We ran a learned potential, quasi-harmonic to first order, on a structure that the potential relaxed and DFT didn't on Hf3GeO8 [I-42m] and found that its direction-averaged linear CTE at 300 K (MLIP) is 5.8 ppm/°C, its average linear CTE (300–1000 K, MLIP) is 7.0 ppm/°C, its average Grüneisen parameter at 300 K from a machine-learning potential is 1.45, its MLIP-predicted isochoric thermal pressure coefficient at 300 K is 4.06 MPa/K, its α_a(300 K) from a machine-learned interatomic potential is 4.6 ppm/°C and its coefficient of thermal expansion in the b direction at 300 K calculated with a machine learning interatomic potential is 4.6 ppm/°C.

When Sr12Zn2Co6O25 [C2/m] is calculated with a learned potential, quasi-harmonic to first order, on a structure that the potential relaxed and DFT didn't, the direction-averaged linear CTE at 300 K (MLIP) is 10.1 ppm/°C, the average linear CTE (300–1000 K, MLIP) is 11.1 ppm/°C, the average Grüneisen parameter at 300 K from a machine-learning potential is 1.26 and the MLIP-predicted isochoric thermal pressure coefficient at 300 K is 3.32 MPa/K.